Simulation summary

formula & space group & case & measured & functional & remark & work function φ [eV] \\
\hline
NiPd (11-20) surface & No. 187 & 9.3 Å film & - & r²SCAN & - & 4.47 \\
B1 hafnium nitride (001) surface & - & 9.0 Å film & HfN (Fm-3m): work function = 3.7 eV & GGA-PBE & - & 2.03 \\
ordered HfSTe0.5Se0.5 & - & free-standing 2D crystal & - & GGA-PBEsol & - & 4.91 \\
In2Ni3Sb2 (010) surface & No. 8 & 8.1 Å film & - & r²SCAN & - & 4.50 \\
PdSe (palladium(II) selenide) & No. 194 & (11-20) facet, 7.6 Å film & - & GGA-PBEsol & - & 5.09 \\
BiCu (11-20) surface & No. 194 & 4.3 Å film & - & PBE+D3 & doubtful & 4.00 \\
ZrSi2 & Cmcm & (001) surface, 5.5 Å film & ZrSi2 (Cmcm): work function = 4.1 eV & GGA-PBE & - & 4.28 \\
ordered Ta0.5Nb0.5C (010) surface & No. 166 & 6.3 Å film & - & GGA-PBE & - & 4.16 \\